At the DFT-PBEsol level, Cu2BaP2 [P4/nmm, tetragonal] shows an average volume per atom of 17.5 Å³/atom.